InGa₄Sb₅ (Cm) | HSE06 | mean Sb-site bond distance (CN = 4): 2.696 Å
Rh₂AgGe (Fm3̄m) | vdW-DF3-opt2 | DOS near EF (about ±0.2 eV): 0.420 states/eV per atom | mean Fermi velocity ⟨vF⟩: 4.857 10⁵ m/s | polycrystalline shear modulus in the Voigt-Reuss-Hill approximation: 14.24 GPa | Young's modulus E in the Hill approximation: 41.70 GPa | C11: 244.0 GPa | C12: 168.1 GPa